AlGaP2 (P-4m2, #115) by GFN1-xTB (tight binding) (remark: without LO-TO splitting) -> highest optical phonon frequency at Γ 370 cm-1
Ge6Pb2Si3Sn (P31m, #157), (0001) in-plane biaxial strain of -2.4%, no out-of-plane cell relaxation by r²SCAN (remark: without LO-TO splitting) -> highest optical phonon frequency at Γ 370 cm-1